Calculated properties

## AlTiMo3N6 [P6322], (0001) surface
PBEsol results
work function Φ: 3.54 eV

## Nb$_{3}$Ni [Pm-3n], (221) surface plane, nonmagnetic calculation
r²SCAN results
work function Φ: 3.81 eV

## Cr5PdGa6 [Immm], (001) surface
r²SCAN results
work function Φ: 4.43 eV

## LiIn$_{3}$ [Pnma], (102) surface plane
r²SCAN results
work function Φ: 3.90 eV